Computed values

We ran DFT-r2SCAN on Zn-doped Σ7 (321)[-111] symmetric tilt grain boundary in fcc Ir (A = 0.83 nm² per solute) (remark: not checked against measurements) and found that its E_seg^FS (substitutional site in bulk Ir → as-cleaved surface site, negative = bound) is -0.78 eV.